| compound | symmetry | system | functional | remark | result | experiment |
|---|---|---|---|---|---|---|
| KTlInBr3 | Imm2 | - | r2SCAN | - | average volume per atom 37 A^3/atom | - |
| Cs<sub>2</sub>PuBr<sub>6</sub> | P-3m1 | - | TM | doubtful: it includes the strain energy of another functional's geometry | formation energy from the elements -1.9 eV/atom | Cs2PuBr6 (Fm-3m): formation enthalpy -1697.4 kJ/mol (single crystal, 298.15 K) |
| TiTaGaC | P-3m1 | +3% biaxial strain in the (0001) plane, other dimensions held | r2SCAN | - | average nearest-neighbor distance 2.345 Å; d<sub>min</sub>(Ta–first shell) 2.198 Å; longest Ta–X distance (X = first-shell neighbor) 2.198 Å | - |
| CdTl<sub>4</sub>Sb<sub>4</sub>Te | R3m | - | HSE12s | - | calculated energy gap 0.0 eV | - |
| TiRuAl<sub>2</sub> | P4/mmm | - | r2SCAN | - | density of states within about 0.2 eV of the Fermi energy 0.792 states/eV per atom; average v<sub>F</sub> 3.450 10⁵ m/s; G<sub>Hill</sub> 91.17 GPa; Young's modulus E in the Hill approximation 227.9 GPa; single-crystal elastic constant C11 271.0 GPa; single-crystal elastic constant C12 99.98 GPa | - |
| SrMgAu<sub>5</sub> | I-4m2 | - | PBEsol | - | bulk elastic modulus 101 GPa | - |
| Au4Al3 | I4/mmm | - | PET-OMat-S (machine-learned potential) | - | softest optical mode frequency at q = 0 (negative if unstable) 30.99 cm-1 | - |
| YAu<sub>2</sub>Ge<sub>2</sub> | I4/mmm | - | WC | - | density of states within about 0.2 eV of the Fermi energy 0.261 states/eV per atom | - |
| Cd<sub>3</sub>ZnS<sub>3</sub>Te | P3m1 | +3% biaxial strain in the (0001) plane | BEEF-vdW | - | strain energy 10.15 meV per atom; average in-plane normal stress (+ tensile, − compressive) 2.053 GPa | - |
| CsTaO3 | Pm-3m | - | LDA | - | average volume per atom 13 A^3/atom | - |
| Lu<sub>2</sub>PtAl<sub>3</sub> | R-3m | - | PBEsol | - | single-crystal elastic constant C33 216.9 GPa; single-crystal elastic constant C44 65.56 GPa; orientationally averaged unscreened plasma frequency 4.480 eV; free-carrier plasma energy in the ab plane 4.331 eV; bare c-axis plasma frequency ω<sub>p</sub>,c 4.765 eV; directionally averaged resistivity–mean free path product 12.60 10⁻¹⁶ Ω m² | - |
| Zn<sub>3</sub>HgS<sub>3</sub>Se | Pm | - | r2SCAN | - | formation energy from the elements -0.7 eV/atom | - |